Simulation summary

Compound & Symmetry & Theory & Isotropic aggregate V$_{S}$ [km s⁻¹] & Debye characteristic temperature from elastic data [K] \\
\hline
Cd$_{6}$Te$_{5}$Se & No. 157 & PET-MAD-S 1.6 (machine-learned potential) & 1.513 & 156.1 \\
NbV$_{2}$Mn$_{3}$Al$_{6}$ & No. 44 & GGA-PBEsol & 3.341 & 474.6 \\
Al$_{6}$PAs$_{4}$Sb & No. 156 & GGA-PBEsol & 3.176 & 368.3 \\
RuPtCuAl$_{3}$ & No. 139 & HSE06 hybrid DFT & 3.349 & 467.1 \\
InGa3PSb3 & Amm2 & GGA-PBEsol & 2.212 & 242.3 \\
CsRbK2Cd4As4 & C2/m & GGA-PBEsol & 1.922 & 201.9 \\
MgZnSn2Se3Te & Cm & GGA-PBEsol & 1.656 & 183.8 \\
Rh4Sb3AsSe4 & R3 & SevenNet-l3i5+D3(BJ) (machine-learned potential) & 2.125 & 266.3 \\
GaAl$_{3}$N$_{3}$P & No. 8 & GGA-PBEsol & 4.522 & 640.3 \\
ordered AlP$_{0.25}$As$_{0.5}$Sb$_{0.25}$ & No. 160 & GGA-PBEsol & 3.219 & 371.4 \\
ordered Cs$_{1.25}$K$_{0.75}$S$_{0.5}$Se$_{0.5}$ & No. 8 & PET-OMAD-S (machine-learned potential) & 1.256 & 121.5 \\
ordered AlP$_{0.2}$As$_{0.8}$ & No. 160 & GGA-PBEsol & 3.432 & 403.7 \\
Ca$_{5}$As$_{5}$P$_{3}$ & No. 8 & PET-OMAD-S+D3(BJ) (machine-learned potential) & 3.163 & 370.2 \\
Pd$_{3}$AgAu$_{2}$O$_{6}$ & No. 10 & MACE-MPA-0 (machine-learned potential) & 1.822 & 254.4 \\
Li2Ga2Se3Te & C2 & GGA-PBEsol & 1.905 & 218.4 \\
CaNi$_{4}$S$_{2}$O$_{6}$ & No. 164 & GGA-PBEsol & 2.655 & 384.1 \\
Ga$_{3}$AlNSbAs$_{2}$ & No. 6 & PET-MAD-S 1.6 (machine-learned potential) & 2.788 & 337.0 \\
SiGe3O8 & C2 & PET-OMAD-S (machine-learned potential) & 2.752 & 362.9 \\
Ag$_{2}$GaBSe$_{3}$S & No. 1 & PET-OMAD-S (machine-learned potential) & 1.937 & 236.9 \\
Ir$_{2}$Pt & No. 71 & r2SCAN meta-GGA & 2.777 & 377.0 \\
ordered Cs$_{1.5}$Na$_{0.5}$Mo$_{0.5}$W$_{0.5}$O$_{4}$ & No. 156 & PET-OMAD-S (machine-learned potential) & 1.568 & 191.4 \\
SnGe5N8 & Pm & HSE06 hybrid DFT & 3.709 & 526.4 \\
Hf2SnPbO8 & C2 & GGA-PBEsol & 1.986 & 295.9 \\
ZnIn$_{3}$AsTe$_{4}$ & No. 1 & GGA-PBEsol & 1.774 & 185.6 \\
CsRbKAt$_{3}$ & No. 12 & PET-MAD-S 1.6 (machine-learned potential) & 0.792 & 68.83 \\
GeSi4 & Imma & r2SCAN meta-GGA & 4.728 & 567.5 \\
CaScLiS$_{3}$ & No. 12 & GGA-PBEsol & 3.849 & 478.3 \\
CuGaTeS & Cc & PET-MAD-S 1.6 (machine-learned potential) & 2.344 & 275.4 \\
Rb2Pt3Se4 & Fmmm & GGA-PBEsol & 1.042 & 116.2 \\
Ba2Sr2AsSbBr2 & P2/m & GGA-PBEsol & 1.821 & 181.3 \\
MgCd$_{2}$Pd$_{3}$Zn$_{2}$ & No. 71 & PET-MAD-S 1.6 (machine-learned potential) & 1.979 & 262.4 \\
Al6P5As & P-4m2 & SOGGA11 & 3.885 & 470.3 \\